First-principles data

| compound | system | theory | remark | log10 of the reaction probability per collision from the gas (300 °C, if the layer doesn't block it) |
|---|---|---|---|---|
| reaction SiH3N(CH3)2* → N(CH3)2* + SiH3* on Si-terminated PtSi(011) (axes b < a < c) precovered with 3.8 CH3 per nm² | simulation cell of 1.58 nm² in the surface plane | harmonic transition-state theory on rev-vdW-DF2 | this method missed its lab check on clean surfaces' barriers; any barrier to entering the layer is left out; may be too fast, as any rise to the separated fragments isn't counted | -0.8 |
| reaction Al(C2H5)3* → Al(C2H5)2* + C2H5* on Al-terminated γ-TiAl(110) precovered with 7.3 Br per nm² | simulation cell of 1.37 nm² in the surface plane | harmonic transition-state theory on optB88-vdW//rev-vdW-DF2 | the same calculation in rev-vdW-DF2 missed its lab check on clean surfaces' barriers; the layer has a lower arrangement that the search missed; the saddle has no imaginary mode on a rigid slab; the surface itself rearranges; may include a further rebuilding of the surface; any barrier to entering the layer is left out; the saddle is mainly another motion than the bond's breaking; may be too fast, as any rise to the separated fragments isn't counted | 0.0 |
| reaction Sc(MeCp)3* → Sc(cyclo[C(CH2)CHCHCHCH])(MeCp)2* + H* on Al/Sc-terminated Al3Sc(111) precovered with 6.9 CH3 per nm² | simulation cell of 2.03 nm² in the surface plane | harmonic transition-state theory on RPBE//rev-vdW-DF2 | the surface itself rearranges; the layer rearranges into a higher form than its reference, and a lower one may exist; may be too fast, as any rise to the separated fragments isn't counted | -31.5 |
| SiH3CH3* → SiH2CH3* + H* on Co/Si-terminated CoSi(100) with 2.6 acac per nm² | 1.56 nm² cell, acac: acetylacetonate | harmonic transition-state theory on rev-vdW-DF2 | this method missed its lab check on clean surfaces' barriers; any barrier to entering the layer is left out | -2.7 |
| surface reaction Si3H8* → SiH3SiH2* + SiH3* over Si-terminated tetragonal WSi2(112) pre-covered by 14.5 F atoms per square nanometre | simulation cell of 1.24 nm² in the surface plane | harmonic transition-state theory on r2SCAN+rVV10//rev-vdW-DF2 | the same calculation in rev-vdW-DF2 missed its lab check on clean surfaces' barriers; the layer has a lower arrangement that the search missed; the surface itself rearranges; counts from the reactant's rearranged layer; may include a further rebuilding of the surface; a lower path may have been missed; only an estimate, as no saddle converged | -25.5 |
| SiH4* → SiH3* + H* elementary reaction on Si-terminated IrSi ((011) facet, axes b < a < c) with an Cl precoverage of 8.9 per nm² | simulation cell of 1.57 nm² in the surface plane | harmonic transition-state theory on RPBE//rev-vdW-DF2 | any barrier to entering the layer is left out | -14.8 |
| the reaction N2H4* → 2 NH2* on Rh(211) precovered with 2.8 CH2CHCH2 per nm² | 1.07 nm² cell | harmonic transition-state theory on rev-vdW-DF2 | this method missed its lab check on clean surfaces' barriers; any barrier to entering the layer is left out | 0.0 |
| transfer of one hydrogen atom from (CH3)3CNH2* to the surface, leaving CH3C(CH2)(CH3)NH2*, on Ir(111) initially covered with 1.9 Cp rings/nm² | simulation cell of 1.61 nm² in the surface plane | harmonic transition-state theory on RPBE//rev-vdW-DF2 | the layer has a lower arrangement that the search missed; any barrier to entering the layer is left out; may be too fast, as any rise to the separated fragments isn't counted | -15.7 |
| the reaction MoHCp(CO)3* → MoH(cyclo[CCHCHCHCH])(CO)3* + H* on Mo(110) precovered with 11.4 H per nm² | 1.75 nm² cell | harmonic transition-state theory on optB88-vdW//rev-vdW-DF2 | the same calculation in rev-vdW-DF2 missed its lab check on clean surfaces' barriers; the barrier may be far too high, as the path may not begin at the reactant's lowest pose; may be too fast, as any rise to the separated fragments isn't counted | 0.0 |
| reaction Ru(EtCp)2* → Ru(cyclo[C(CH2CH3)CCHCHCH])(EtCp)* + H* on Ru(10-15) precovered with 5.9 NH per nm² | simulation cell of 1.69 nm² in the surface plane | harmonic transition-state theory on rev-vdW-DF2 | this method missed its lab check on clean surfaces' barriers; the layer rearranges into a higher form than its reference, and a lower one may exist; the search may have missed a lower arrangement of the layer; the barrier may be too low, as DFT didn't follow the whole path; may be too fast, as any rise to the separated fragments isn't counted | 0.0 |
| reaction Mo((CH3)3CN)2(N(CH3)2)2* → Mo((CH3)3CN)2(N(CH3)2)* + N(CH3)2* on Si-terminated tetragonal MoSi2(112) precovered with 3.6 I per nm² | simulation cell of 1.65 nm² in the surface plane | harmonic transition-state theory on rev-vdW-DF2 | this method missed its lab check on clean surfaces' barriers; any barrier to entering the layer is left out; no saddle was found on the path; may be too fast, as any rise to the separated fragments isn't counted | 0.0 |
| surface Al(C2H5)3 splitting into Al(C2H5)2 and C2H5, all adsorbed, on Al/Ir-terminated IrAl(110) precovered with 9.8 F per nm² | simulation cell of 1.02 nm² in the surface plane | harmonic transition-state theory on optB88-vdW//rev-vdW-DF2 | the same calculation in rev-vdW-DF2 missed its lab check on clean surfaces' barriers; the layer has a lower arrangement that the search missed; the saddle has no imaginary mode on a rigid slab; the surface itself rearranges; the search may have missed a lower arrangement of the layer; may include a further rebuilding of the surface; any barrier to entering the layer is left out; may be too fast, as any rise to the separated fragments isn't counted | 0.0 |